First-principles data

Within PET-MAD-S 1.6 (machine-learned potential), NbMo2W [P4/mmm] is found to have a frequency of the highest optical mode at Γ in the computed cell of 235.7 cm-1 and an alloy formation enthalpy from the P4/mmm parent compounds NbW3 and NbMo3 of -27.53 meV atom⁻¹.

Within SevenNet-l3i5 (machine-learned potential), Fe2GaB2 [P2/m] is found to have a frequency of the highest optical mode at Γ in the computed cell of 743.8 cm-1.

Within PBE0, ordered Mo0.5W0.5O3 [Cmm2] is found to have a frequency of the highest optical mode at Γ in the computed cell of 1068 cm-1.

Within PET-OMAD-S (machine-learned potential), ZrTaAu [P4/nmm] is found to have a frequency of the highest optical mode at Γ in the computed cell of 197.2 cm-1.

Within MACE-MPA-0+D3(BJ) (machine-learned potential), RbTaS3 [Amm2] is found to have a frequency of the highest optical mode at Γ in the computed cell of 482.3 cm-1.

TeSbI [P21/m] was studied in SevenNet-l3i5+D3(BJ) (machine-learned potential), where its frequency of the highest optical mode at Γ in the computed cell equals 169.6 cm-1.

Ag4Ni [Fmmm] was studied in MACE-MPA-0 (machine-learned potential), where its frequency of the highest optical mode at Γ in the computed cell equals 176.0 cm-1.

Within GGA-PBEsol, InGaAlSb3 [Cc] is found to have a frequency of the highest optical mode at Γ in the computed cell of 308.7 cm-1.